Computed values

ordered Hf₀.₅Zr₀.₅O₂ in Pc, no. 7, nearest-neighbor Ti_Hf–F_O pair, polar orthorhombic phase, Hf and Zr in alternate (001) planes, charge -1, spin 1, on the O site with 2 Hf and 1 Zr at a mean 2.11 Å, about C1 symmetry by DD-PBE0 on HSE06 geometries → summed spin population Σρ(F) 0.03 electrons, summed spin population Σρ(Hf) 0.03 electrons, summed spin population Σρ(O) 0.23 electrons, summed spin population Σρ(Ti) 1.62 electrons, summed spin population Σρ(Zr) 0.09 electrons